Simulation summary

1. amorphous SiO₂ with 4.1 × 10¹⁴ F atoms/cm², etch step (*O)SiF3 + CHF3(g) → *OCHF2 + SiF4(g) (CHF3 breaking the last Si-O back bond; once the site has reacted with 1 HF), reaction site: Si, initial bonds to F: 1.56, 1.57 and 1.57 Å, to O: 1.61 Å, bond broken: 1.61 Å, cell area: 1.45 nm²: r²SCAN+rVV10 (remark: one patch of a glass that a learned potential made; one site of one small amorphous model; the surface is metastable, as it has a lower form; charges from the smooth valence density) Bader charge of the reacting O atom at the transition state -1.55 e, Bader charge of the reacting Si atom at the transition state 3.30 e, Bader charge of the reacting C atom at the transition state 1.67 e, Bader charge of the reacting F atom at the transition state -0.84 e